DFT results

Rb3Mn2PdCl9 [P-3m1, no. 164] was studied in r2SCAN+U+rVV10, where its per-atom electron population of the occupied Cl(3p) states equals 5.6 and its band center ε_3p − E_VBM of occupied Cl states equals -2.26 eV.
Within r²SCAN, Ta2NiAl3 [R-3m] is found to have a per-atom electron population of the occupied Ta(5d) states of 4.1, a band center ε_5d − EF of occupied Ta states of -1.89 eV, a per-atom electron population of the occupied Ni(3d) states of 8.9, a band center ε_3d − EF of occupied Ni states of -2.16 eV, a per-atom electron population of the occupied Al(3p) states of 2.4 and a band center ε_3p − EF of occupied Al states of -3.77 eV.